Computed values

cubic scandium(III) oxide (Ia-3), N in an interstitial position; G0W0@r2SCAN + r2SCAN relaxation energies (remark: a lower state may be missing; a charge may not be stable; the host's gap may be too narrow; not converged with the cell's size; not checked against measurements); double donor level (2+/+) above E_v: 2.06 eV
iron ad-atom on a single freestanding sheet of 2H-phase MoSe2; HSE06 (remark: the defect holds the carrier little better than the perfect sheet does; the same atoms are lower as another defect; such values missed their lab check); acceptor level (0/−) above E_v: 2.15 eV; acceptor level (0/−) below E_c: -0.17 eV; defect level ε(0/-1) with respect to the vacuum level: -3.57 eV
Si on Sn's site in free-standing monolayer SnS (puckered); rev-vdW-DF2 (remark: the same atoms are lower as another defect; an unsure charge correction; such values missed their lab check); transition level (0/2−) above E_v: 2.01 eV; transition level (0/2−) below E_c: -0.51 eV; defect level ε(0/-2) with respect to the vacuum level: -2.78 eV
rhombohedral Bi2Se3 (R-3m), interstitial C; r2SCAN+rVV10 with HSE06 band edges (remark: a charge may not be stable; a lower state may be missing; spin-orbit coupling matters here, and is left out; this method missed its lab check); transition level (0/2−) above E_v: 0.71 eV; transition level (0/2−) below E_c: 0.10 eV
β-silicon carbide, Ag-for-Si substitution, in its lowest form at each charge; r²SCAN (remark: not checked against measurements); donor level (+/0) above E_v: 0.20 eV; pressure coefficient of the (+1/0) charge transition level with respect to the valence band edge: 3 meV/GPa; ∂(E_CBM − ε(+1/0))/∂P: -6 meV/GPa
β-silicon nitride, Ti-vacancy pair (Ti(Si)–v(N)), on the N site with 3 Si neighbours at a mean 1.74 Å, net spin 0 μB at charge -1 and 1 μB at charge -2, in a metastable form at charge -1; HSE06; double acceptor level (−/2−) above E_v: 3.76 eV; double acceptor level (−/2−) below E_c: 2.01 eV
hexagonal lanthanum(III) oxide (P-3m1), Ge-for-La substitution, net spin 0 μB at charge +1 and 1 μB at charge 0; HISS (remark: one charge is never the lowest (negative U); this method missed its lab check); donor level (+/0) above E_v: 4.74 eV; donor level (+/0) below E_c: 1.15 eV
Nb on W's site beside P on S's site in free-standing monolayer 2H-WS2; HSE06 (remark: such values missed their lab check); acceptor level (0/−) above E_v: 0.67 eV; acceptor level (0/−) below E_c: 1.70 eV; defect level ε(0/-1) with respect to the vacuum level: -5.45 eV; double acceptor level (−/2−) above E_v: 1.87 eV; double acceptor level (−/2−) below E_c: 0.49 eV; defect level ε(-1/-2) with respect to the vacuum level: -4.24 eV
tetragonal lead titanium oxide (P4mm), Re-for-Pb substitution; HSE06 (remark: spin-orbit coupling matters here, and is left out; less sure for a partly filled d or f shell; the host's gap is unsure); transition level (4+/2+) above E_v: 1.67 eV; transition level (4+/2+) below E_c: 1.44 eV; acceptor level (0/−) above E_v: 2.21 eV; acceptor level (0/−) below E_c: 0.91 eV
hafnium dioxide (Pca2_1), Rh-for-Hf substitution; HSE06 (remark: less sure for a partly filled d or f shell; an unsure finite-size correction; the host's gap may be too narrow); transition level (3−/5−) above E_v: 5.02 eV; transition level (3−/5−) below E_c: 1.07 eV
Ge4SeS3 (P-1), As on S's site, an ordered alloy, on the 2i site with 3 Ge neighbours at a mean 2.44 Å; HSE06 (remark: a charge may not be stable; not checked against measurements); donor level (+/0) above E_v: 0.11 eV; donor level (+/0) below E_c: 1.53 eV; acceptor level (0/−) above E_v: 0.23 eV; acceptor level (0/−) below E_c: 1.41 eV
ordered Hf0.5Zr0.5O2 (Pc), Sr-H pair (Sr(Hf)–H(i)), an ordered alloy, in its lowest form at each charge; r²SCAN (remark: not checked against measurements); transition level (−/3−) above E_v: 3.22 eV; pressure coefficient of the (-1/-3) charge transition level with respect to the valence band edge: 8 meV/GPa; ∂(E_CBM − ε(-1/-3))/∂P: 5 meV/GPa
α-aluminium oxide, C-N pair (C(O)–N(O)), in its lowest form at each charge; DD-r2SCAN (remark: not checked against measurements); acceptor level (0/−) above E_v: 5.44 eV; pressure coefficient of the (0/-1) charge transition level with respect to the valence band edge: 6 meV/GPa; ∂(E_CBM − ε(0/-1))/∂P: 44 meV/GPa
orthorhombic lead zirconium oxide, Ru in an interstitial position; r2SCAN with HSE06 band edges (remark: a lower state may be missing; less sure for a partly filled d or f shell; the host's gap is unsure); transition level (0/2−) above E_v: 3.15 eV; transition level (0/2−) below E_c: 0.71 eV
cubic gallium(III) phosphide, Hg-for-Ga substitution, net spin 1 μB at charge 0 and 0 μB at charge -1; HSE06 (remark: depends on the cell's size); acceptor level (0/−) above E_v: 0.18 eV; acceptor level (0/−) below E_c: 2.08 eV
cubic yttrium(III) oxide, Sn-for-Y substitution, on the Y site with 6 O neighbours at a mean 2.28 Å, net spin 1 μB at charge 0 and 0 μB at charge -1; HISS (remark: one charge is never the lowest (negative U); this method missed its lab check); acceptor level (0/−) above E_v: 4.19 eV; acceptor level (0/−) below E_c: 2.23 eV
hexagonal gallium(III) nitride, Al-vacancy pair (Al(Ga)–v(Ga)), net spin 3 μB at charge 0 and 2 μB at charge -1; r²SCAN (remark: the spin is unsure; this method missed its lab check); acceptor level (0/−) above E_v: 0.95 eV; acceptor level (0/−) below E_c: 1.41 eV
ordered In0.25Al0.75As (P-43m), Pb-for-In substitution, an ordered alloy; DD-RSH-CAM (remark: spin-orbit coupling matters here, and is left out; this method missed its lab check); donor level (+/0) above E_v: 1.63 eV; donor level (+/0) below E_c: 0.62 eV; acceptor level (0/−) above E_v: 1.98 eV; acceptor level (0/−) below E_c: 0.27 eV
hafnon (hafnium orthosilicate), Ag-for-Hf substitution; DD-RSH-CAM (remark: less sure for a partly filled d or f shell); transition level (+/−) above E_v: 1.70 eV; transition level (+/−) below E_c: 7.19 eV; double acceptor level (−/2−) above E_v: 2.49 eV; double acceptor level (−/2−) below E_c: 6.41 eV; triple acceptor level (2−/3−) above E_v: 4.74 eV; triple acceptor level (2−/3−) below E_c: 4.15 eV
boron nitride (F-43m), Ar in an interstitial position; G0W0@r2SCAN + r2SCAN relaxation energies (remark: the carriers may be the host's own; a lower state may be missing; the host's gap may be too narrow; not converged with the cell's size; not checked against measurements); donor level (+/0) above E_v: 3.58 eV; transition level (0/2−) above E_v: 5.43 eV
bixbyite In2O3 (Ia-3), Co on In's site, on the In site with 6 O neighbours at a mean 2.18 Å, net spin 1 μB at charge +1 and 2 μB at charge 0, in a metastable form at charge 0; r²SCAN (remark: a lower electronic state was found; this method missed its lab check); donor level (+/0) above E_v: 1.17 eV; donor level (+/0) below E_c: 0.50 eV
ordered GeSe0.75S0.25 (P-1), W-for-Ge substitution, an ordered alloy, on the 2i site with 1 S + 2 Se neighbours at a mean 2.53 Å; HSE06 (remark: spin-orbit coupling matters here, and is left out; less sure for a partly filled d or f shell; a charge may not be stable); double acceptor level (−/2−) above E_v: 1.28 eV; double acceptor level (−/2−) below E_c: 0.18 eV
YAG (yttrium aluminum garnet) (Ia-3d), Fe in an interstitial position; r2SCAN with HSE06 band edges (remark: a lower state may be missing; less sure for a partly filled d or f shell; an unsure finite-size correction; the carriers may be the host's own; a charge may not be stable; the host's gap may be too narrow); transition level (4+/3+) above E_v: 0.47 eV; transition level (4+/3+) below E_c: 5.79 eV
zincblende aluminium phosphide, Ba-for-Al substitution; G0W0@r2SCAN + r2SCAN relaxation energies (remark: not converged with the cell's size; not checked against measurements); donor level (+/0) above E_v: 0.92 eV; acceptor level (0/−) above E_v: 1.49 eV